Calculated properties

formula	symmetry	theory	theoretical minimum direct band gap [eV]	ρ [g/cc]	formation energy with respect to competing phases [meV atom⁻¹]
Li5TiP3	P21/c	hybrid DFT (HSE06)	1.83	1.93	8